r2SCAN predicts that HfZrTiPd4As4 (Pm) has a rms displacement along one axis at 298 K (Hf) of 0.072 Å, a rms displacement along one axis at 298 K (Zr) of 0.069 Å, a rms displacement along one axis at 298 K (Ti) of 0.076 Å, a rms displacement along one axis at 298 K (Pd) of 0.084 Å and a rms displacement along one axis at 298 K (As) of 0.075 Å.